First-principles data

Compound & Symmetry & Functional & Result \\
\hline
hexagonal cesium auride oxide & P6$_{3}$/mmc, hexagonal & r2SCAN+rVV10 & VB1–VB2 splitting 0.00 eV \\
orthorhombic KGdZnSe$_{3}$ & Cmcm, orthorhombic & r2SCAN+rVV10 & total magnetic moment per atom 0.0 μ_B/atom \\
Na3La3ZrTe8 & R-3m & r2SCAN+rVV10 & formation energy relative to the convex hull 36 meV/atom; atomisation energy per atom 4.30 eV per atom; mass per unit volume 5.04 g cm⁻³; formation energy with SOC -1.485 eV per atom \\
NaNdS2 & R-3m & r2SCAN & electron DOS effective mass 1.3 m_e; N$_{c}$ at room temperature 3.9e+19 per cm³; splitting between the lowest and second-lowest conduction bands 2.56 eV; hole effective mass m$_{p}$* 1.4 m_e; effective hole mass for density of states calculations 4.3 m_e; valence band effective density of states N$_{v}$ at room temperature 2.2e+20 per cm³ \\
tetragonal LaSc$_{2}$Ga$_{3}$ & P4/mmm, tetragonal & r2SCAN & Sc quadrupolar coupling constant C$_{Q}$ (absolute value) 2.69 MHz; maximum scandium nuclear quadrupole resonance (NQR) frequency 0.575 MHz \\
monoclinic Ag$_{8}$Te$_{2}$S & C2/m, monoclinic & r2SCAN & electron occupation of the 4d subshell per silver atom 9.9; occupied Ag 4d band centre relative to E$_{F}$ -4.35 eV; electron occupation of the 5s subshell per tellurium atom 1.9; occupied Te 5s band centre relative to E$_{F}$ -11.69 eV; electron occupation of the 5p subshell per tellurium atom 4.7; occupied Te 5p band centre relative to E$_{F}$ -3.19 eV \\
rhombohedral Y$_{8}$P$_{3}$Te$_{3}$Se & R-3m, rhombohedral & r2SCAN+rVV10 & atomic volume 27 Å^3/atom \\
triclinic C$_{12}$H$_{11}$Cl$_{3}$N$_{3}$Ru & P-1, triclinic & r2SCAN+rVV10 & valence band effective density of states N$_{v}$ at room temperature 4.7e+20 per cm³; E(VB) − E(VB−1) in the spin channel of the valence-band maximum 0.01 eV; energy distance to the opposite-spin VBM 0.31 eV \\
rhombohedral K$_{3}$Sc$_{3}$ZrSe$_{8}$ & R-3m, rhombohedral & r2SCAN+rVV10 & atomic volume 27 Å^3/atom \\
monoclinic Eu$_{2}$InNbO$_{6}$ & P2$_{1}$/c, monoclinic & r2SCAN & electron occupation of the 5d subshell per europium atom 0.9; mean energy of the filled europium 5d states measured from the valence band edge -5.84 eV; electron occupation of the 4f subshell per europium atom 6.8; mean energy of the filled europium 4f states measured from the valence band edge -0.17 eV; electron occupation of the 5s subshell per indium atom 0.5; mean energy of the filled indium 5s states measured from the valence band edge -8.67 eV \\
monoclinic Cr$_{2}$NiIr$_{2}$ & C2/m, monoclinic & r2SCAN & Cr 3d projected DOS at the Fermi level (states/eV per Cr atom) 0.76; Ni 3d projected DOS at the Fermi level (states/eV per Ni atom) 0.65; Ir 5d projected DOS at the Fermi level (states/eV per Ir atom) 0.60 \\
Sr2Ir4ZnSn3 & P-4m2 & r2SCAN & unscreened free-carrier plasma energy ħω_p 3.51 eV; lowest principal unscreened plasma frequency 2.95 eV; lowest bulk plasmon energy 13.09 eV; localised surface plasmon Q factor (−ε$_{1}$/ε$_{2}$) for 633 nm light 0.13; solar-weighted absorptance of an optically thick sample 42 %; visible transmittance T$_{vis}$ at a film thickness of 10 nm 26 % \\
ThI2Cl2 & C2/m & r2SCAN+rVV10 & avg. Bader charge (Th) 2.44 e; avg. Bader charge (I) -0.54 e; avg. Bader charge (Cl) -0.68 e \\
orthorhombic Pt$_{5}$In$_{3}$ & Cmmm, orthorhombic & r2SCAN & d$_{NN}$(Pt–In) 2.73 Å; shortest Pt–Pt bond length 2.85 Å \\
monoclinic PbFe$_{2}$Cl$_{8}$ & C2/m, monoclinic & r2SCAN+U+rVV10 & avg. Bader charge (Pb) 1.39 e; avg. Bader charge (Fe) 1.61 e; avg. Bader charge (Cl) -0.58 e \\
hexagonal Ca$_{3}$NiIn$_{3}$Si$_{2}$ & P-62m, hexagonal & r2SCAN & atomic volume 22 Å^3/atom \\